First-principles data

crystal; symmetry; system; theory; specific surface energy [J/m²]
sodium orthovanadate (Na₃VO₄); No. 121; (1 0 1) face; r²SCAN; 0.6